Computed values

compound, symmetry, system, method, remark, E_surf [J/m²], lab value
MoSi2-type OsAl2, -, "(001) slab, t_film = 8.3 Å", LAK, doubtful: it includes the strain energy of another functional's geometry, 2.17, -
CaBi2O4, "C2/m, no. 12", "(001) slab, t_film = 18.3 Å", SevenNet-l3i5+D3(BJ) (machine-learned potential), -, 0.41, -
TaNi4Ga, C2/m, "(100) surface, 8.5 Å film", optB88-vdW, doubtful: it includes the strain energy of another functional's geometry, 2.08, -
VCoPtPd, "I-4m2, no. 119", "(100) slab, t_film = 7.5 Å", PBEsol, doubtful, 2.63, -
HfSbTe, "Immm, no. 71", "(100) slab, t_film = 3.8 Å", TM, doubtful: it includes the strain energy of another functional's geometry, 1.06, -
Pd5Se, "C2/m, no. 12", "(010) slab, t_film = 4.3 Å", r²SCAN+D3(BJ), -, 1.44, -
rock-salt InAs, Fm-3m, "(110) surface, 12.0 Å film", WC, doubtful: it includes the strain energy of another functional's geometry, 0.63, "InAs (F-43m): surface energy = 0.43 J/m² (single crystal, (110) face, indentation)"
MgAg2In, "Fm-3m, no. 225", "(110) slab, t_film = 4.7 Å", r2SCAN, -, 0.73, -
SrCuAs, "P63/mmc, no. 194", "(11-20) slab, t_film = 4.2 Å", WC, doubtful: it includes the strain energy of another functional's geometry, 1.05, -
Ta3W2Mo2, "P-1, no. 2", "(010) slab, t_film = 6.0 Å", PBEsol, doubtful: a label or description may not fit the structure that was computed, 3.69, -
CaMgGa2, "Fm-3m, no. 225", "(110) slab, t_film = 9.8 Å", PBEsol, -, 0.75, -
SrScAs, "P4/nmm, no. 129", "(100) slab, t_film = 10.6 Å", HSE06, doubtful: it includes the strain energy of another functional's geometry, 0.79, -
V2TiMoO8, "Cmm2, no. 35", "(100) slab, t_film = 9.7 Å", PET-OMat-S (machine-learned potential), -, 0.78, -
RbO4I, "I41/a, no. 88", "(001) slab, t_film = 6.5 Å", PBEsol, -, 0.14, -
AcScTeO6, "P312, no. 149", "(11-20) slab, t_film = 10.7 Å", HSE06, -, 1.24, -
HfV2Ga4, "I4/mmm, no. 139", "(101) slab, t_film = 8.0 Å", PET-OMAD-S (machine-learned potential), -, 1.53, -